{"compound": "HfTi₂O₆", "space_group": "C222", "method": "PBEsol", "remark": "doubtful: it includes the strain energy of another functional's geometry", "heat of formation [eV atom⁻¹]": -3.03}
{"compound": "HgZn3Te4", "space_group": "P3m1", "method": "PET-OMat-S+D3(BJ) (machine-learned potential)", "frequency of the lowest Γ-point optical mode (negative values denote imaginary frequencies) [cm⁻¹]": 21.52}
{"compound": "Ag3In3SnSb", "space_group": "Pmm2", "method": "PBEsol", "calculated E_g [eV]": 0.00}
{"compound": "NbWS3Te", "space_group": "Pm", "method": "PBE+D3(BJ)", "lattice parameter a [angstrom]": 5.740, "cell parameter along the b axis [angstrom]": 3.305, "length of lattice vector c [angstrom]": 12.31, "theoretical density [g/cm3]": 7.117, "mean nearest-neighbour distance [angstrom]": 2.472, "β (conventional cell) [deg]": 90.08}
{"compound": "LiF", "system": "at 10 GPa", "expt.": "LiF (Fm-3m) at ambient pressure: band gap 14.2 eV (single crystal, direct)", "method": "GW (G0W0@PBE)", "calculated E_g [eV]": 14.99}
{"compound": "BiSb₃S₆", "system": "2D form", "method": "HSE06", "remark": "doubtful: the cells may differ in a second way, such as a distortion that only some of them made, so their differences needn't come from the stated change", "calculated minimum direct band gap [eV]": 2.276}
{"compound": "ordered Hf₀.₅Zr₀.₅O₂", "space_group": "Pc", "system": "+1% biaxial strain in the (010) plane", "method": "LDA", "calculated E_g [eV]": 3.74}
{"compound": "ScInAl₂N₄", "space_group": "P3m1", "method": "PBEsol", "total (electronic + ionic) dielectric constant": 11.3}
{"compound": "MnFeGe", "space_group": "P6₃/mmc", "method": "PBEsol", "net spin moment [μB/atom]": 0.90}
{"compound": "Ti2NbN3", "space_group": "Immm", "method": "PBE", "lattice parameter a [angstrom]": 3.041, "cell parameter along the b axis [angstrom]": 4.311, "length of lattice vector c [angstrom]": 9.161, "theoretical density [g/cm3]": 6.378, "mean nearest-neighbour distance [angstrom]": 2.128}
{"compound": "Sr₂LaFeO₆", "space_group": "R3̄", "method": "PBE", "maximum site-projected spin moment [Bohr magnetons]": 2.351}
{"compound": "Ga₄NPAs₂", "space_group": "R3m", "method": "PBE", "calculated E_g [eV]": 0.00}
{"compound": "SrNiSi₂O₆", "space_group": "C2/c", "method": "PBE", "Sr-site bond length averaged over the 8 nearest neighbours [angstrom]": 2.622}
{"compound": "zinc-blende GaBi", "space_group": "F-43m", "system": "-3% biaxial strain in the (110) plane, other dimensions held", "method": "PET-MAD-S 1.6 (machine-learned potential)", "frequency of the lowest Γ-point optical mode (negative values denote imaginary frequencies) [cm⁻¹]": 200.2}
{"compound": "ReMoWS9", "space_group": "P3m1", "method": "rSCAN", "V/N [A^3/atom]": 26.8}
{"compound": "RbO₄I", "space_group": "F4̄3m", "method": "PBEsol", "remark": "doubtful: it includes the strain energy of another functional's geometry", "heat of formation [eV atom⁻¹]": -0.55}
{"compound": "FeSb", "space_group": "P63/mmc", "method": "LDA", "electronic density of states near the Fermi level (within about 0.2 eV) [states/eV per atom]": 0.872, "average Fermi velocity [10⁵ m/s]": 3.374, "spin polarization P close to the Fermi level [%]": -32.60, "maximum site-projected spin moment [Bohr magnetons]": 1.090}
{"compound": "TiWTa₂", "space_group": "C2/m", "system": "C2/m order with 67% unlike pairs", "method": "PET-OMAD-S (machine-learned potential)", "V/N [A^3/atom]": 16.7}
{"compound": "SrPbSnTiO₆", "space_group": "I4̄", "system": "+0.75% biaxial strain in the (100) plane", "method": "PBE", "remark": "doubtful", "electron effective mass [m₀]": 0.60}
{"compound": "bcc Ta", "method": "LDA", "electronic density of states near the Fermi level (within about 0.2 eV) [states/eV per atom]": 1.307, "average Fermi velocity [10⁵ m/s]": 6.236}
{"compound": "Ca₃Ag₃As₂P", "space_group": "P6̄2c", "method": "PET-OMat-S+D3(BJ) (machine-learned potential)", "B_0 [GPa]": 70}
{"compound": "ordered Hg₀.₅Zn₀.₅Se", "space_group": "R3m", "system": "+2% biaxial strain in the (0001) plane", "method": "Stillinger-Weber (force field)", "frequency of the lowest Γ-point optical mode (negative values denote imaginary frequencies) [cm⁻¹]": 54.45}
{"compound": "Ru₈RhNi₇As₈", "space_group": "Fm3̄m", "method": "PBE", "net spin moment [μB/atom]": 0.11}
{"compound": "NbSe₂F", "space_group": "Amm2", "method": "revPBE", "calculated E_g [eV]": 0.00}